{"compound": "monoclinic Hf0.5Zr0.5O2, space group P21/c, doped with magnesium (9.38% of cation sites) and containing 4.69% compensating oxygen vacancies", "system": "stress-free, one quasi-random Zr15Hf14Mg3O61 cell", "method": "DFT-LDA", "remark": "not checked against measurements", "shortest axis of the pseudocubic unit cell [Å]": 5.085, "second-longest pseudocubic lattice parameter [Å]": 5.103, "longest pseudocubic lattice constant [Å]": 5.233}
{"compound": "Ca/Nb co-substituted HfO2 (monoclinic, P21/c) with cation fractions of 3.12% and 6.25%, respectively", "system": "stress-free, one quasi-random Hf29Nb2CaO64 cell", "method": "r²SCAN", "remark": "not checked against measurements", "shortest axis of the pseudocubic unit cell [Å]": 5.113, "second-longest pseudocubic lattice parameter [Å]": 5.183, "longest pseudocubic lattice constant [Å]": 5.294}
{"compound": "tetragonal P42/nmc ZrO2 with Fe substituting 18.8% of the cation sites and charge-compensating vacancies on 4.69% of the O sites", "system": "stress-free, one quasi-random Zr26Fe6O61 cell", "method": "r²SCAN", "remark": "not checked against measurements; the tetragonal cell is distorted, and is tetragonal only on average; an electronic state is unsure", "shortest axis of the pseudocubic unit cell [Å]": 5.066, "second-longest pseudocubic lattice parameter [Å]": 5.086, "longest pseudocubic lattice constant [Å]": 5.162}
{"compound": "tetragonal (P42/nmc) ZrO2 with Tm on 12.5% of the cation sites and compensating vacancies on 3.12% of the O sites", "system": "stress-free, one quasi-random Zr28Tm4O62 cell", "method": "r²SCAN", "remark": "not checked against measurements", "shortest axis of the pseudocubic unit cell [Å]": 5.126, "second-longest pseudocubic lattice parameter [Å]": 5.131, "longest pseudocubic lattice constant [Å]": 5.177}
{"compound": "tetragonal (P42/nmc) HfO2 with Y on 6.25% of the cation sites, compensating vacancies on 1.56% of the O sites and uncompensated vacancies on 3.12% of the O sites", "system": "stress-free, one quasi-random Hf30Y2O61 cell", "method": "HSE", "remark": "not checked against measurements; the tetragonal cell is distorted, and is tetragonal only on average", "shortest axis of the pseudocubic unit cell [Å]": 5.077, "second-longest pseudocubic lattice parameter [Å]": 5.079, "longest pseudocubic lattice constant [Å]": 5.166}
{"compound": "orthorhombic Pbcn Hf0.5Zr0.5O2", "system": "clamped to the polar phase's (001) plane at -3% biaxial strain, in its own lowest orientation, one quasi-random Hf16Zr16O64 cell", "method": "GGA-PBEsol", "remark": "not checked against measurements", "shortest axis of the pseudocubic unit cell [Å]": 4.883, "second-longest pseudocubic lattice parameter [Å]": 5.085, "longest pseudocubic lattice constant [Å]": 5.796}
{"compound": "non-polar orthorhombic HfO2 (space group Pbcn) co-doped with 3.12 cat.% Al and 3.12 cat.% Nb", "system": "stress-free, one quasi-random Hf30AlNbO64 cell", "method": "GGA-PBEsol", "remark": "not checked against measurements", "shortest axis of the pseudocubic unit cell [Å]": 4.887, "second-longest pseudocubic lattice parameter [Å]": 5.178, "longest pseudocubic lattice constant [Å]": 5.695}
{"compound": "Hf0.5Zr0.5O2 + 6.25 at.% Ca + 6.25 at.% W (cation basis), orthorhombic Pbca, antipolar", "system": "stress-free, one quasi-random Hf14Zr14Ca2W2O64 cell", "method": "r²SCAN", "remark": "not checked against measurements", "shortest axis of the pseudocubic unit cell [Å]": 5.034, "second-longest pseudocubic lattice parameter [Å]": 5.092, "longest pseudocubic lattice constant [Å]": 5.246}